Computed values

gaseous RuCl, name: ruthenium monochloride; ωB97M-V//ωB97X-D3(BJ) (remark: not checked against measurements; unsure, as CCSD(T) disagrees; includes a large, rough spin-orbit shift; not a one-electron transition, so may not be a spectrum's first strong band); E(neutral) − E(anion) with both at the neutral equilibrium geometry 1.16 eV
gaseous Mo(CO)3, name: tricarbonylmolybdenum; PBE0-D3(BJ)//ωB97X-D3(BJ) (remark: not checked against measurements); E(neutral) − E(anion) with both at the neutral equilibrium geometry 1.22 eV; electron affinity (adiabatic) 1.28 eV; VDE (anion) 1.30 eV
gaseous NiF(acac), name: (acetylacetonato)fluoronickel; r2SCAN-D4//ωB97X-D3(BJ) (remark: not checked against measurements; the double hybrid and the other functionals disagree); E(neutral) − E(anion) with both at the neutral equilibrium geometry 1.23 eV
gaseous AlF3, name: aluminium trifluoride; CCSD(T)//ωB97X-D3(BJ) (remark: not checked against measurements); E(neutral) − E(anion) with both at the neutral equilibrium geometry 0.13 eV; electron affinity (adiabatic) 0.92 eV; VDE (anion) 2.10 eV
gaseous Co(SiCl3)(CO), name: carbonyl(trichlorosilyl)cobalt; B2GP-PLYP-D3(BJ)//ωB97X-D3(BJ) (remark: not checked against measurements; an electronic state is unsure); E(neutral) − E(anion) with both at the neutral equilibrium geometry 1.15 eV
gaseous Mo(NtBu)2H, name: bis(tert-butylimido)hydridomolybdenum; B2GP-PLYP-D3(BJ)//ωB97X-D3(BJ) (remark: not checked against measurements; lacks the spin-orbit correction); E(neutral) − E(anion) with both at the neutral equilibrium geometry 0.62 eV
gaseous Ru(CO)(PF3), name: carbonyl(trifluorophosphine)ruthenium; B2GP-PLYP-D3(BJ)//ωB97X-D3(BJ) (remark: not checked against measurements; a ground state's spin is unsure; spin-contaminated); E(neutral) − E(anion) with both at the neutral equilibrium geometry 1.07 eV
gaseous CuH(acac), name: (acetylacetonato)hydridocopper; PBE0-D3(BJ)//ωB97X-D3(BJ) (remark: not checked against measurements; the double hybrid and the other functionals disagree); E(neutral) − E(anion) with both at the neutral equilibrium geometry 1.33 eV; electron affinity (adiabatic) 1.79 eV; VDE (anion) 2.41 eV
gaseous SnMeI3, name: triiodo(methyl)tin; B2GP-PLYP-D3(BJ)//ωB97X-D3(BJ) (remark: not checked against measurements; probably a little low, as the bonds to iodine come out too short); E(neutral) − E(anion) with both at the neutral equilibrium geometry 0.93 eV; VDE (anion) 2.80 eV
gaseous Ta(NH2), name: amidotantalum; PBE0-D3(BJ)//ωB97X-D3(BJ) (remark: not checked against measurements); E(neutral) − E(anion) with both at the neutral equilibrium geometry 0.26 eV; electron affinity (adiabatic) 0.29 eV; VDE (anion) 0.36 eV
gaseous Mo(MeCp)(CO), name: carbonyl(methylcyclopentadienyl)molybdenum; r2SCAN-D4//ωB97X-D3(BJ) (remark: not checked against measurements; a ground state's spin is unsure); E(neutral) − E(anion) with both at the neutral equilibrium geometry 0.73 eV; electron affinity (adiabatic) 0.88 eV; VDE (anion) 0.92 eV
gaseous CrO2(OH)2, name: dihydroxodioxochromium; B2GP-PLYP-D3(BJ)//ωB97X-D3(BJ) (remark: not checked against measurements; the double hybrid and the other functionals disagree); E(neutral) − E(anion) with both at the neutral equilibrium geometry 0.63 eV